DFT results

[r2SCAN+rVV10 on rescaled PBEsol geometries] Co [Fm-3m, #225], crystal surface cut parallel to the (7 -1 1) plane, unreconstructed (100) vicinal (remark: not checked against measurements): work function = 4.42 eV